DFT results

| Compound | Space group | System | Theory | Result |
|---|---|---|---|---|
| KHSe | No. 160 | - | HSE03 | C13 7.90 GPa; C33 16.44 GPa; C44 8.59 GPa; Poisson's ratio (Hill) 0.330; polycrystalline longitudinal sound velocity 2.792 km s⁻¹; transverse acoustic velocity vT in polycrystalline form 1.405 km s⁻¹ |
| CoSi | Pnma | +2.4% biaxial strain in the (001) plane, other dimensions held | HSE06 | DOS within ~0.2 eV of EF 0.232 states/eV per atom; energy difference ΔE with respect to the unstrained lattice 19.42 meV atom⁻¹; mean in-plane stress (negative in compression) 10.97 GPa |